DFT results

DFT (PBEsol) gives the (110) La$_5$Ag$_3$ surface (P4/mmm) (10.6 Å thick film) a DOS near E$_F$ (about ±0.2 eV) of 1.259 states/eV per atom. DFT-LDA predicts that a 2D sheet of niobium(IV) fluoride (I4/mmm) (2-layer stack) (remark: doubtful: the average over energy may be far from the value at the Fermi level itself, and can even change the other way) has a DOS near E$_F$ (about ±0.2 eV) of 0.673 states/eV per atom.